BLYP run on 2H-silicon carbide (No. 186), shear strain of +2.25% between the [11̄00] and [0001] directions finished: orientationally averaged effective hole mass (harmonic average) = 0.643 m_e, elastic strain energy = 2.646 meV per atom, shear component of the stress tensor = 3.424 GPa; vs lab value: unstrained SiC (phase not stated): hole mass 1 m_e (mean value)